According to r2SCANh, triclinic Cu1 Gd1 Hg10 S8 Se4 (P1, triclinic) has a calculated band gap of 0.33 eV.
At the GGA-PBEsol level, monoclinic Ga3 Pd4 Sn1 (P2_1, monoclinic) shows a volume of 15.5 Å³/atom.